Formula	Symmetry	Method	Distance to the next valence band of its spin [eV]
Sr4MoO6	No. 15	r2SCAN+U	0.00
Cs2RbUCl6	No. 59	r2SCAN+U	0.00
Na2NpSnS4	No. 10	DFT (r2SCAN)	0.28
LiTl2CrCl6	No. 164	r2SCAN+U+rVV10	0.01
zincochromite (ZnCr2O4)	-	r2SCAN+U	0.00
MgMnCm2O6	No. 14	r2SCAN+U	0.00
InVTe3	P21/m	r2SCAN+rVV10	0.08
Ba2Cm(BO3)2Cl	No. 11	DFT (r2SCAN)	0.34